Computed values

r²SCAN on r²SCAN+rVV10 geometries predicts that a surface O atom (bonded to Si, and to Hf of the adsorbate; 0.2 Å above the adsorbate-free surface's top heavy atom) beside the adsorbed product of the step O-H* + Hf(MeCp)2Me(OMe) → O-Hf(MeCp)2Me* + MeOH on α-cristobalite SiO2(101) with 4.9 single silanols per nm² (coverage 0.61 per nm²) (remark: the product may have lower forms) has a Bader charge of O (ground state) of -1.48 e and a Bader charge of O (with the core hole, counting its charge) of -0.84 e.